DFT results

1. In5AsP2SO2 (Pmm2): PBE0-1/3 (remark: doubtful: it includes the strain energy of another functional's geometry) energy of mixing ΔE_mix (reference states: In5As3SO2 and In5P3SO2, both in space group Pmm2) 1.424 meV per atom